First-principles data

Compound  System  Theory  Remark  Initial-state part of the F 1s shift (relative to F bonded to W in gaseous WF6) [eV]
bare Si0.5Ge0.5(100), with buckled dimers (p(2×2))  F atom (in F5W; bonded to W; F-W 1.85 Å; one of 3 alike) of reacted WF6 (split into F5W (on Ge and Si) and F (on Si)), coverage 0.82 per nm²  r2SCAN ΔSCF on r2SCAN+rVV10 geometries  not checked against measurements; one random arrangement of the alloy; other products may be lower  -0.69